[RPBE] diffusion of the Al self-interstitial along the (101)[010] symmetric tilt grain boundary in θ-CuAl2 (remark: not checked against measurements; the defect's lowest form includes an antisite, and might come apart; a lower structure of the clean boundary exists): segregation energy from the same defect in bulk CuAl2 (negative if bound) = -0.65 eV